trigonal Mg₄GeSiO₈ [P3m1], Siᵢ (q = 0) center, 28-atom cell, from the pure elements / LDA (remark: doubtful: it includes the strain energy of another functional's geometry) / E_form: 2.82 eV